[r2SCAN ΔSCF] c-Si, Al at a substitutional site complexed with Te at a substitutional site, charge +1, atom: Te with 3 Si at 2.60 Å and 1 Al at 2.69 Å, part of the defect (remark: such values missed their lab check, which had only other elements; one k-point can split like atoms by about 0.3 eV): Te 3d BE shift referenced to the tellurium-on-silicon defect with charge +2 = -0.55 eV, Te 3d BE shift due to initial-state effects, relative to the Te-on-Si defect at q = +2 = -0.63 eV, core-hole screening contribution to the Te 3d binding-energy shift with respect to substitutional Te_Si with charge +2 = 0.08 eV
[HSE06 ΔSCF on r2SCAN geometries] bixbyite In₂O₃, Te at the O position, charge +2, atom: Te with 1 O at 1.97 Å and 5 In at 2.60 to 3.33 Å, part of the defect (remark: such values missed their lab check, which had only other elements): Te 3d BE shift referenced to the tellurium-on-oxygen defect with charge 0 = 2.49 eV